Simulation summary

vdW-DF-cx predicts that the (010) facet of GeO4Si in Cmmm, #65 (slab thickness = 12.4 Å) has an ionisation energy of 7.82 eV.
WC predicts that the (11-20) facet of AlN2Sc in P3m1, #156 (slab thickness = 10.0 Å) has an ionisation energy of 4.10 eV.
HSE06@PBE predicts that the (11-20) facet of AlBNP in P3m1, #156 (slab thickness = 6.3 Å) has an ionisation energy of 5.75 eV.
DFT-PBE predicts that the (11-20) facet of HgS2Zn in P3m1, #156 (slab thickness = 4.0 Å) has an ionisation energy of 6.11 eV.